Simulation summary

formula & case & functional & remark & Zr 3d core-level shift (CLS) referenced to the same atom in the defect-free cell [eV] \\
\hline
layer of (100)-oriented o-Hf$_{0.5}$Zr$_{0.5}$O$_2$ with an amorphous SiO$_2$ underlayer & Zr atom (bonded to 6 O at 1.97 to 2.23 Å; 2.4 Å from the defect's centre; 3.8 Å into the orthorhombic Hf0.5Zr0.5O2 from the interface) at an O vacancy (charge +2; 5.9 Å into the orthorhombic Hf0.5Zr0.5O2 from the interface) in a stack & HSE06 ΔSCF & atoms' shifts narrowly missed their lab check; one small model of the interface; the alloy is an ordered stand-in & 0.25 \\